{"formula": "ordered GaTe0.25Se0.25S0.5", "sg": "R3m", "case": "neutral sulfur-on-selenium antisite (S_Se), 32-atom supercell, elemental reference states", "xc": "PET-OMat-S (machine-learned potential)", "remark": "doubtful: it includes the strain energy of another functional's geometry", "defect formation energy [eV]": -0.16}
{"formula": "ordered Hf0.8Zr0.2Se1.8Te0.2", "sg": "P3m1", "case": "neutral copper interstitial (Cu_i), 45-atom supercell, elemental reference states", "xc": "PBEsol", "remark": "doubtful: it includes the strain energy of another functional's geometry", "defect formation energy [eV]": 0.55}
{"formula": "C3HfNbTa", "sg": "I4mm", "case": "neutral tantalum-on-hafnium antisite (Ta_Hf), 30-atom supercell, elemental reference states", "xc": "MACE-MPA-0 (machine-learned potential)", "defect formation energy [eV]": 0.76}
{"formula": "GaAl2N3", "sg": "P-3m1", "case": "neutral N vacancy (next to 3 Al and 3 Ga), 24-atom cell, from the pure elements", "xc": "PBEsol", "defect formation energy [eV]": 4.22}
{"formula": "ordered Ga0.5AlIn0.5O3", "sg": "R3", "case": "neutral gallium-on-aluminum antisite (Ga_Al) (site 2 of 2), 40-atom supercell, elemental reference states", "xc": "PBEsol", "defect formation energy [eV]": 2.86}
{"formula": "CuO2Zn", "sg": "P3m1", "case": "neutral oxygen vacancy (V_O) (site 1 of 6), 48-atom supercell, elemental reference states", "xc": "r²SCAN", "defect formation energy [eV]": 1.69}
{"formula": "cobalt disilicide (CoSi2)", "sg": "R-3m", "case": "neutral cobalt-on-silicon antisite (Co_Si), (111) biaxial strain ε = -2.25%, 24-atom cell, Si-rich limit", "xc": "PET-OMat-S (machine-learned potential)", "defect formation energy [eV]": 2.11}
{"formula": "AlGaO3", "sg": "R-3", "case": "neutral aluminum-on-gallium antisite (Al_Ga), 40-atom supercell, elemental reference states", "xc": "SevenNet-l3i5+D3(BJ) (machine-learned potential)", "defect formation energy [eV]": -2.91}
{"formula": "InGa2AlSb4", "sg": "Pmm2", "case": "neutral Sb vacancy (next to 2 Al and 2 Ga), 32-atom cell, from the pure elements", "xc": "PBEsol", "defect formation energy [eV]": 3.04}
{"formula": "cubic manganese hexafluorozirconate", "case": "neutral manganese vacancy (V_Mn), 32-atom supercell, elemental reference states", "xc": "optB88-vdW", "remark": "doubtful: it includes the strain energy of another functional's geometry", "defect formation energy [eV]": 5.82}
{"formula": "Ag9BiGaIn", "sg": "P3", "case": "neutral interstitial silver (Ag_i), 36-atom supercell, elemental reference states", "xc": "LDA", "remark": "doubtful: it includes the strain energy of another functional's geometry", "defect formation energy [eV]": -0.56}
{"formula": "Hf3S4Se2", "sg": "P3m1", "case": "neutral Se vacancy (site 1 of 2), 36-atom cell, from the pure elements", "xc": "SCAN", "remark": "doubtful: it includes the strain energy of another functional's geometry", "defect formation energy [eV]": 3.77}